{"formula": "TiHf2N2", "sg": "C2/m", "xc": "r2SCAN meta-GGA", "mean atoms-in-molecules (AIM) charge on Hf [e]": 1.54, "mean atoms-in-molecules (AIM) charge on Ti [e]": 0.89, "mean atoms-in-molecules (AIM) charge on N [e]": -1.98}
{"formula": "NpLaF6", "sg": "Amm2", "xc": "r2SCAN+U", "mean atoms-in-molecules (AIM) charge on La [e]": 2.41, "mean atoms-in-molecules (AIM) charge on Np [e]": 2.41, "mean atoms-in-molecules (AIM) charge on F [e]": -0.80}
{"formula": "NbNaRb2S4", "sg": "P-1", "xc": "r2SCAN+rVV10", "mean atoms-in-molecules (AIM) charge on Rb [e]": 0.84, "mean atoms-in-molecules (AIM) charge on Na [e]": 0.86, "mean atoms-in-molecules (AIM) charge on Nb [e]": 1.93, "mean atoms-in-molecules (AIM) charge on S [e]": -1.11}
{"formula": "Ag2Al3", "sg": "P1", "xc": "r2SCAN meta-GGA", "mean atoms-in-molecules (AIM) charge on Ag [e]": -0.71, "mean atoms-in-molecules (AIM) charge on Al [e]": 0.47}
{"formula": "IrMnLaGe2", "sg": "I-4m2", "xc": "r2SCAN meta-GGA", "mean atoms-in-molecules (AIM) charge on La [e]": 1.51, "mean atoms-in-molecules (AIM) charge on Mn [e]": 0.65, "mean atoms-in-molecules (AIM) charge on Ir [e]": -1.17, "mean atoms-in-molecules (AIM) charge on Ge [e]": -0.50}
{"formula": "Cs2H2Te", "sg": "C2/c", "xc": "r2SCAN+rVV10", "mean atoms-in-molecules (AIM) charge on Cs [e]": 0.74, "mean atoms-in-molecules (AIM) charge on H [e]": -0.02, "mean atoms-in-molecules (AIM) charge on Te [e]": -1.45}
{"formula": "Al2Fe3", "sg": "Fdd2", "xc": "r2SCAN meta-GGA", "mean atoms-in-molecules (AIM) charge on Fe [e]": -0.82, "mean atoms-in-molecules (AIM) charge on Al [e]": 1.23}
{"formula": "IrBiCa2O8", "sg": "Cmmm", "xc": "r2SCAN meta-GGA", "mean atoms-in-molecules (AIM) charge on Ca [e]": 1.61, "mean atoms-in-molecules (AIM) charge on Bi [e]": 2.50, "mean atoms-in-molecules (AIM) charge on Ir [e]": 2.49, "mean atoms-in-molecules (AIM) charge on O [e]": -1.03}
{"formula": "TeSe2O6", "sg": "P2_1/c", "xc": "r2SCAN meta-GGA", "mean atoms-in-molecules (AIM) charge on Te [e]": 2.53, "mean atoms-in-molecules (AIM) charge on Se [e]": 2.11, "mean atoms-in-molecules (AIM) charge on O [e]": -1.12}
{"formula": "NiCuCs2Cl6", "sg": "I4/mmm", "xc": "r2SCAN+U+rVV10", "mean atoms-in-molecules (AIM) charge on Cs [e]": 0.86, "mean atoms-in-molecules (AIM) charge on Cu [e]": 1.00, "mean atoms-in-molecules (AIM) charge on Ni [e]": 1.18, "mean atoms-in-molecules (AIM) charge on Cl [e]": -0.65}
{"formula": "Na3Li3ZnF8", "sg": "R-3m", "xc": "r2SCAN meta-GGA", "mean atoms-in-molecules (AIM) charge on Na [e]": 0.89, "mean atoms-in-molecules (AIM) charge on Li [e]": 0.92, "mean atoms-in-molecules (AIM) charge on Zn [e]": 1.46, "mean atoms-in-molecules (AIM) charge on F [e]": -0.86}
{"formula": "ZnMnO5As", "sg": "Pnma", "xc": "r2SCAN+U", "mean atoms-in-molecules (AIM) charge on Zn [e]": 1.38, "mean atoms-in-molecules (AIM) charge on Mn [e]": 1.88, "mean atoms-in-molecules (AIM) charge on As [e]": 2.86, "mean atoms-in-molecules (AIM) charge on O [e]": -1.22}
{"formula": "TaNb4Sn", "sg": "C2/m", "xc": "r2SCAN meta-GGA", "mean atoms-in-molecules (AIM) charge on Ta [e]": 0.05, "mean atoms-in-molecules (AIM) charge on Nb [e]": 0.19, "mean atoms-in-molecules (AIM) charge on Sn [e]": -0.80}
{"formula": "NiHg2Cs3F9", "sg": "P-3m1", "xc": "r2SCAN+U", "mean atoms-in-molecules (AIM) charge on Cs [e]": 0.92, "mean atoms-in-molecules (AIM) charge on Hg [e]": 1.31, "mean atoms-in-molecules (AIM) charge on Ni [e]": 1.50, "mean atoms-in-molecules (AIM) charge on F [e]": -0.77}
{"formula": "RhCoCa2O6", "sg": "P-1", "xc": "r2SCAN+U", "mean atoms-in-molecules (AIM) charge on Ca [e]": 1.62, "mean atoms-in-molecules (AIM) charge on Co [e]": 1.74, "mean atoms-in-molecules (AIM) charge on Rh [e]": 1.81, "mean atoms-in-molecules (AIM) charge on O [e]": -1.13}
{"formula": "Ga12MgSc3", "sg": "P4/mmm", "xc": "r2SCAN meta-GGA", "mean atoms-in-molecules (AIM) charge on Sc [e]": 1.41, "mean atoms-in-molecules (AIM) charge on Mg [e]": 1.60, "mean atoms-in-molecules (AIM) charge on Ga [e]": -0.49}